First-principles data

hexagonal La$_{3}$Ir$_{9}$Pb$_{2}$B$_{4}$ (P6/mmm, No. 191) was studied in r²SCAN, where its density ρ equals 14.77 g/cc and its density of states at the Fermi level equals 0.41 per eV per atom.